DFT results

Within HSE06 on r2SCAN geometries, an O atom (bonded to 1 In and 2 Ga; 2.95 Å from the defect) at interstitial H (charge +1; as a hydroxyl; nearest metals Ga at 2.3 Å, In at 2.4 Å, Ga at 2.6 Å, In at 3.0 Å and In at 3.4 Å) in amorphous In-Ga-O with In:Ga = 2:1 (remark: such values missed their lab check; a learned potential made the glass) is found to have a nuclear quadrupole coupling constant C_Q of ¹⁷O of 5.76 MHz.